Calculated properties

At the r²SCAN on r²SCAN+rVV10 geometries level, a vacant Pb site at the (100)-oriented 180° domain wall in tetragonal-phase PbTiO3 (a and b constrained to SrTiO3 substrate values, total defect charge q = -2, defect at x, y, z = (0, 0, 0) in the non-polar parent phase cell, one per 65 Å² of wall area) (remark: not checked against measurements; uncorrected for its images' field, which can attract the wall) shows a binding energy to the wall (positive if they attract) of 0.195 eV and a size of its energy difference between the two domains of 0.000 eV. According to PBEsol on r²SCAN+rVV10 geometries, paired B_Al and O_N substituents at the 180° DW on (10-10) in wz-AlN (zigzag IDB*, q = +1, defect sites (0.333, 0.667, 0) and (-0.333, 0.333, 0) in the nonpolar parent cell, 1 defect per 93 Å²) (remark: not checked against measurements; uncorrected for its images' field, which can attract the wall) has a binding energy to the wall (positive if they attract) of 0.341 eV and a size of its energy difference between the two domains of 0.000 eV. According to PBEsol on r²SCAN+rVV10 geometries, As in place of N at the 180° domain wall on (21-30) in wurtzite AlN (an IDB* with a kink every 2½ cells, whose step moves those kinks, charge 0, one defect per 82 Å² of wall) (remark: not checked against measurements; a deeper place may be missing) has a binding energy to the wall (positive if they attract) of 0.060 eV. According to PBEsol on r²SCAN+rVV10 geometries, W in place of Hf at the 180° domain wall on (010) in polar orthorhombic (Pca21) Hf0.5Zr0.5O2 (with the tetragonal pattern kept and the polar layers in register, cations ordered in planes that alternate along c, charge +2, defect at (0, 0, 0) of the non-polar parent's cell, one defect per 53 Å² of wall) (remark: not checked against measurements; the wall slides freely from some places; uncorrected for its images' field, which can attract the wall) has a binding energy to the wall (positive if they attract) of 0.561 eV. According to LDA on r²SCAN+rVV10 geometries, Si-doped 180° (100) domain wall (Si on the Zr site) in the polar orthorhombic Pca2_1 phase of ZrO2 (with the tetragonal pattern reversed and the polar layers in register, charge 0, defect at (0, 0, 0) of the non-polar parent's cell, one defect per 51 Å² of wall) (remark: not checked against measurements; the defect partly reverses its neighbours; the two domains differ here, though by symmetry they shouldn't; the wall slides freely from some places) has a binding energy to the wall (positive if they attract) of -0.135 eV. At the LDA on r²SCAN+rVV10 geometries level, Sc in place of Al paired with a vacancy of N at the 180° domain wall on (21-30) in wurtzite AlN (an IDB* with a kink every 2½ cells, whose step moves those kinks, charge +1, defect at (0.333, 0.667, 0) and (0.333, 0.667, 0.5) of the non-polar parent's cell, one defect per 82 Å² of wall) (remark: not checked against measurements; uncorrected for its images' field, which can attract the wall) shows a binding energy to the wall (positive if they attract) of 0.256 eV and a size of its energy difference between the two domains of 0.189 eV. At the HSE06 on r²SCAN+rVV10 geometries level, Y-doped 180° (100) domain wall (Y on the Hf site) in the polar orthorhombic Pca2_1 phase of Hf0.5Zr0.5O2 (with the tetragonal pattern reversed and the polar layers in register, cations ordered in planes that alternate along c, charge -1, defect at (0, 0, 0) of the non-polar parent's cell, one defect per 51 Å² of wall) (remark: not checked against measurements; uncorrected for its images' field, which can attract the wall) shows a binding energy to the wall (positive if they attract) of 0.111 eV and a size of its energy difference between the two domains of 0.007 eV. At the r²SCAN+rVV10 level, N-doped 180° (010) domain wall (N on the O site) in the polar orthorhombic Pca2_1 phase of HfO2 (with the tetragonal pattern kept and the polar layers in register, at -1% biaxial strain across the polar axis, charge -1, defect at (0.25, 0.75, 0.25) of the non-polar parent's cell, 3-fold O site, one defect per 53 Å² of wall) (remark: not checked against measurements; the wall slides freely from some places; the wall is held partway through a step, so it depends on the defects' spacing; uncorrected for its images' field, which can attract the wall) shows a binding energy to the wall (positive if they attract) of 0.254 eV. At the r²SCAN+rVV10 level, Zr-doped 180° (010) domain wall (Zr on the Hf site) in the polar orthorhombic Pca2_1 phase of HfO2 (locally Pbca wall with tetragonal-mode reversal but no polar-layer shift, one q = 0 defect per 53 Å² of wall, located at (0, 0, 0) in the non-polar parent cell) (remark: not checked against measurements) shows a binding energy to the wall (positive if they attract) of 0.001 eV and a size of its energy difference between the two domains of 0.000 eV. At the LDA on r²SCAN+rVV10 geometries level, Sc in place of Al paired with O in place of N at the 180° domain wall on (10-10) in wurtzite AlN (the zigzag inversion boundary IDB*, charge +1, defect at (0.333, 0.667, 0) and (0.667, 0.333, 0) of the non-polar parent's cell, one defect per 93 Å² of wall) (remark: not checked against measurements; uncorrected for its images' field, which can attract the wall) shows a binding energy to the wall (positive if they attract) of 0.101 eV and a size of its energy difference between the two domains of 0.000 eV. According to HSE06 on r²SCAN+rVV10 geometries, an La_Hf–V_O pair at the 180° domain wall lying in the (100) plane of the polar o-phase (Pca2₁) of HfO2 (with the tetragonal pattern reversed and the polar layers in register, charge +1, defect at (0, 0, 0) and (0.25, -0.25, -0.25) of the non-polar parent's cell, 3-fold O site, one defect per 51 Å² of wall) (remark: not checked against measurements; the wall slides freely from some places; the wall is held partway through a step, so it depends on the defects' spacing; uncorrected for its images' field, which can attract the wall) has a binding energy to the wall (positive if they attract) of 1.021 eV. At the LDA on r²SCAN+rVV10 geometries level, silicon substituting for aluminum at the 180-degree domain wall on (10-10) in wurtzite AlN (IDB*-type inversion domain wall (zigzag), defect in the +1 charge state, areal defect density 1/93 Å⁻²) (remark: not checked against measurements; uncorrected for its images' field, which can attract the wall) shows a binding energy to the wall (positive if they attract) of 0.092 eV and a size of its energy difference between the two domains of 0.000 eV. At the PBEsol on r²SCAN+rVV10 geometries level, Y in place of Ga at the 180° domain wall on (10-10) in wurtzite GaN (the zigzag inversion boundary IDB*, charge 0, one defect per 99 Å² of wall) (remark: not checked against measurements) shows a binding energy to the wall (positive if they attract) of 0.145 eV and a size of its energy difference between the two domains of 0.000 eV. At the r²SCAN on r²SCAN+rVV10 geometries level, a vacant O site at the 180° domain wall lying in the (010) plane of the polar o-phase (Pca2₁) of Hf0.5Zr0.5O2 (with the tetragonal pattern kept and the polar layers in register, cations ordered in planes that alternate along c, at +1% biaxial strain across the polar axis, charge +2, defect at (0.25, 0.75, 0.25) of the non-polar parent's cell, 3-fold O site, one defect per 53 Å² of wall) (remark: not checked against measurements; the periodic cell distorts the wall's potential step; the wall slides freely from some places; the wall is held partway through a step, so it depends on the defects' spacing; uncorrected for its images' field, which can attract the wall) shows a binding energy to the wall (positive if they attract) of 0.468 eV. At the LDA on r²SCAN+rVV10 geometries level, arsenic substituting for nitrogen at the 180-degree domain wall on (10-10) in wurtzite GaN (IDB*-type inversion domain wall (zigzag), defect in the 0 charge state, areal defect density 1/99 Å⁻²) (remark: not checked against measurements) shows a binding energy to the wall (positive if they attract) of 0.023 eV and a size of its energy difference between the two domains of 0.000 eV. According to HSE06 on r²SCAN+rVV10 geometries, an Al_Hf–V_O pair at the 180° domain wall lying in the (010) plane of the polar o-phase (Pca2₁) of Hf0.5Zr0.5O2 (with the tetragonal pattern reversed and the polar layers in register, which is locally Pbca, cations ordered in planes that alternate along c, charge +1, defect at (0, 0, 0) and (-0.25, -0.25, 0.25) of the non-polar parent's cell, 3-fold O site, one defect per 53 Å² of wall) (remark: not checked against measurements; uncorrected for its images' field, which can attract the wall) has a binding energy to the wall (positive if they attract) of 0.041 eV and a size of its energy difference between the two domains of 0.001 eV. According to r²SCAN+rVV10, an Y_Hf–V_O pair at the 180° domain wall lying in the (010) plane of the polar o-phase (Pca2₁) of HfO2 (Pbca-type wall reversing the tetragonal pattern but keeping polar-layer registry, q = +1 complex involving a 3-coordinate O site, at (0, 0, 0) and (0.25, -0.25, 0.25) in the paraelectric parent cell, one per 53 Å² of wall) (remark: not checked against measurements; uncorrected for its images' field, which can attract the wall) has a binding energy to the wall (positive if they attract) of 0.026 eV and a size of its energy difference between the two domains of 0.000 eV. According to r²SCAN+rVV10, lanthanum substituting for aluminum at the 180-degree domain wall on (21-30) in wurtzite AlN (IDB* inversion domain boundary, kinks every 2½ unit cells, wall step by motion of these kinks, defect charge 0, 1 defect per 82 Å² of wall) (remark: not checked against measurements; a deeper place may be missing) has a binding energy to the wall (positive if they attract) of 0.081 eV. At the r²SCAN+rVV10 level, the V_Al–O_N complex at the 180° (21-30) domain wall in wurtzite AlN (IDB* inversion domain boundary, kinks every 2½ unit cells, wall step by motion of these kinks, defect charge -2, positions (0.333, 0.667, 0) and (0.333, 0.667, -0.5) in units of the nonpolar parent's lattice vectors, 1 defect per 82 Å² of wall) (remark: not checked against measurements; the defect partly reverses its neighbours; uncorrected for its images' field, which can attract the wall) shows a binding energy to the wall (positive if they attract) of 0.294 eV and a size of its energy difference between the two domains of 0.862 eV. According to PBEsol on r²SCAN+rVV10 geometries, a proton bonded to O at the 180° domain wall on (010) in polar orthorhombic (Pca2₁) HfO2 (locally Pbca, tetragonal mode reversed, no shift of the polar layers, q = +1, 3-coordinate O site, defect at (0.25, 0.75, 0.25) in the nonpolar parent cell, 53 Å² of wall per defect) (remark: not checked against measurements; uncorrected for its images' field, which can attract the wall) has a binding energy to the wall (positive if they attract) of 0.013 eV and a size of its energy difference between the two domains of 0.000 eV. At the HSE06 on r²SCAN+rVV10 geometries level, W in place of Ti at the 180° domain wall on (100) in tetragonal BaTiO3 (with a and b clamped to SrTiO3, charge +2, defect at (0.5, 0.5, 0.5) of the non-polar parent's cell, one defect per 65 Å² of wall) (remark: not checked against measurements; uncorrected for its images' field, which can attract the wall) shows a binding energy to the wall (positive if they attract) of 0.002 eV and a size of its energy difference between the two domains of 0.000 eV. At the r²SCAN+rVV10 level, cerium substituting for aluminum at the 180-degree domain wall on (11-20) in wurtzite AlN (wall: armchair IDB, defect charge: +1, wall area per defect: 107 Å²) (remark: not checked against measurements; uncorrected for its images' field, which can attract the wall) shows a binding energy to the wall (positive if they attract) of 0.055 eV and a size of its energy difference between the two domains of 0.000 eV. At the HSE06 on r²SCAN+rVV10 geometries level, an Y_Zr–V_O pair at the 180° domain wall lying in the (010) plane of the polar o-phase (Pca2₁) of ZrO2 (tetragonal mode unflipped at the wall, zero polar-layer shift, total defect charge +1, sites (0, 0, 0) and (0.25, -0.25, 0.25) of the nonpolar prototype cell, 3-fold O site, areal pair density 1/(54 Å²)) (remark: not checked against measurements; the defect's form is only metastable; the wall slides freely from some places; uncorrected for its images' field, which can attract the wall) shows a binding energy to the wall (positive if they attract) of 0.409 eV. At the r²SCAN on r²SCAN+rVV10 geometries level, Hf_Ti at the 180° (100) domain wall in tetragonal PbTiO3 (a and b constrained to SrTiO3 substrate values, total defect charge q = 0, defect at x, y, z = (0.5, 0.5, 0.5) in the non-polar parent phase cell, one per 65 Å² of wall area) (remark: not checked against measurements) shows a binding energy to the wall (positive if they attract) of 0.083 eV and a size of its energy difference between the two domains of 0.000 eV. According to r²SCAN+rVV10, a proton bound to O at the 180° domain wall on (100) in tetragonal BaTiO3 (a and b constrained to SrTiO3 substrate values, total defect charge q = +1, defect at x, y, z = (0, 0.5, 0.5) in the non-polar parent phase cell, one per 65 Å² of wall area) (remark: not checked against measurements; uncorrected for its images' field, which can attract the wall) has a binding energy to the wall (positive if they attract) of 0.012 eV and a size of its energy difference between the two domains of 0.000 eV. At the LDA on r²SCAN+rVV10 geometries level, Mg-doped 180° (010) domain wall (Mg on the Hf site) in the polar orthorhombic Pca2_1 phase of Hf0.5Zr0.5O2 (tetragonal pattern preserved, polar layers aligned, layered cation ordering alternating along c, charge state -2, defect at (0, 0, 0) in the nonpolar parent cell, one defect per 53 Å² of wall area) (remark: not checked against measurements; the wall slides freely from some places; uncorrected for its images' field, which can attract the wall) shows a binding energy to the wall (positive if they attract) of 0.139 eV. At the r²SCAN on r²SCAN+rVV10 geometries level, boron substituting for gallium at the 180-degree domain wall on (10-10) in wurtzite GaN (IDB*-type inversion domain wall (zigzag), defect in the 0 charge state, areal defect density 1/99 Å⁻²) (remark: not checked against measurements) shows a binding energy to the wall (positive if they attract) of 0.181 eV and a size of its energy difference between the two domains of 0.000 eV. According to HSE06 on r²SCAN+rVV10 geometries, a proton bound to O at the 180° domain wall on (100) in tetragonal PbTiO3 (a and b constrained to SrTiO3 substrate values, total defect charge q = +1, defect at x, y, z = (0.5, 0, 0.5) in the non-polar parent phase cell, one per 65 Å² of wall area) (remark: not checked against measurements; uncorrected for its images' field, which can attract the wall) has a binding energy to the wall (positive if they attract) of 0.265 eV and a size of its energy difference between the two domains of 0.001 eV. At the r²SCAN on r²SCAN+rVV10 geometries level, W in place of Hf at the 180° domain wall on (010) in polar orthorhombic (Pca21) HfO2 (with the tetragonal pattern kept and the polar layers in register, charge +2, defect at (0, 0, 0) of the non-polar parent's cell, one defect per 53 Å² of wall) (remark: not checked against measurements; uncorrected for its images' field, which can attract the wall) shows a binding energy to the wall (positive if they attract) of 0.657 eV and a size of its energy difference between the two domains of 0.001 eV. According to PBEsol on r²SCAN+rVV10 geometries, an associated pair of Mg-on-Al and Hf-on-Al defects in wurtzite AlN, located at the 180° domain wall with wall plane (11-20) (inversion boundary with armchair geometry, one defect of charge 0 per 107 Å² of boundary, on sites (0.333, 0.667, 0) and (-0.333, 0.333, -0.5) of the nonpolar prototype cell) (remark: not checked against measurements) has a binding energy to the wall (positive if they attract) of 0.038 eV and a size of its energy difference between the two domains of 0.067 eV. According to r²SCAN+rVV10, Al-doped 180° (010) domain wall (Al on the Zr site) in the polar orthorhombic Pca2_1 phase of ZrO2 (no sign change of the tetragonal X2⁻ mode, polar layers in register, net charge -1, defect at fractional position (0, 0, 0) of the nonpolar parent, wall area 54 Å² per defect) (remark: not checked against measurements; the wall slides freely from some places; uncorrected for its images' field, which can attract the wall) has a binding energy to the wall (positive if they attract) of 0.431 eV. At the r²SCAN on r²SCAN+rVV10 geometries level, Nb_Ti at the 180° (100) domain wall in tetragonal PbTiO3 (a and b constrained to SrTiO3 substrate values, total defect charge q = +1, defect at x, y, z = (0.5, 0.5, 0.5) in the non-polar parent phase cell, one per 145 Å² of wall area) (remark: not checked against measurements; uncorrected for its images' field, which can attract the wall) shows a binding energy to the wall (positive if they attract) of 0.034 eV and a size of its energy difference between the two domains of 0.000 eV.